Q: What does r2SCAN+rVV10 give for SrPbMnO<sub>4</sub> [#107]?
A: The largest atomic magnetic moment is 2.41 Bohr magnetons, the μ<sub>0M</sub> is 0.00 T and the min(E<sub>non</sub>-FM) − E<sub>FM</sub> is -41.7 meV per magnetic atom.

When CaFe2O4 (Pnma) is measured, the ordered moment is 4 μB (for Fe, 4.2 K).
Q: What does r2SCAN+U give for CaFe<sub>2</sub>O<sub>4</sub> [#2]?
A: The largest atomic magnetic moment is 3.99 Bohr magnetons, the μ<sub>0M</sub> is 0.00 T and the min(E<sub>non</sub>-FM) − E<sub>FM</sub> is -3.9 meV per magnetic atom.